{"formula": "indium(II) telluride", "case": "atomically thin sheet", "xc": "PET-OMat-S (machine-learned potential)", "min. optical phonon freq. at Γ (imag. as negative) [cm⁻¹]": 30.46}
{"formula": "tetragonal ordered ZnS0.4Se0.4Te0.2", "sg": "I-4m2", "xc": "PET-MAD-S 1.6 (machine-learned potential)", "VRH shear modulus G [GPa]": 30.72, "Young's modulus (Voigt–Reuss–Hill average) [GPa]": 79.24, "elastic stiffness constant C11 [GPa]": 111.8, "elastic stiffness constant C12 [GPa]": 28.57, "elastic stiffness constant C13 [GPa]": 50.00, "elastic stiffness constant C33 [GPa]": 85.25}